Calculated properties

H-decorated V_O near the interface between Al2SiO5 and GaN(0001), interface 1 between GaN (Ga face, (0001)) and amorphous Al2SiO5, 0.8 Å into the Al2SiO5 / HSE (remark: one site in one model; a lower structure may be missing; the passivant doesn't stay bonded at the defect; not checked against measurements) / H passivation (binding) energy vs. interstitial H at 2.8 Å depth in amorphous Al2SiO5, EF − EV = 0 in GaN, positive if bound: -0.78 eV / energy gained by binding H, relative to interstitial H 2.8 Å into a-Al2SiO5, for EF at the centre of the GaN gap: -0.78 eV